{"formula": "amorphous InGaZnO4", "case": "Ga atom (bonded to 4 O; 2.93 Å from the defect) at interstitial H (charge -1; as a hydroxyl; nearest metals Ga at 2.4 Å, Ga at 2.5 Å, Ga at 2.7 Å, In at 2.8 Å and Ga at 2.9 Å)", "xc": "r2SCAN meta-GGA", "remark": "not checked against measurements; a learned potential made the glass; it may ionize in a larger cell; metals trap two of the electrons, and in HSE06 such forms are almost never as stable as charge +1; without the cell's charged background, about 0.2 eV higher per unit of positive charge; with the core hole its sign may differ", "Ga 1s binding energy shift in the initial-state approximation, relative to the Ga mean in the pristine film [eV]": 0.10, "Ga 1s binding energy shift without final-state effects, relative to the same atom in the absence of the defect [eV]": -0.22}